Computed values

Crystal; Symmetry; System; Theory; Remark; DOS near E_F (about ±0.4 eV) [states/eV per atom]
TaCoNiSi3; R3m; -; optB88-vdW; doubtful: the average over energy may be far from the value at the Fermi level itself, and can even change the other way; 0.253
Pd2AgCu9Sn4; Pm; Zn_Cu (site 3 of 9), 1 in 18; PBEsol; -; 0.291
VW2CN2; P3m1; Va_C⁰, 24-atom cell; vdW-DF3-opt1; -; 0.405
WMo2Al8; C2/m; Ga_Al (next to 8 Al, 3 Mo and 1 W), 1 in 24; HSE06; -; 0.100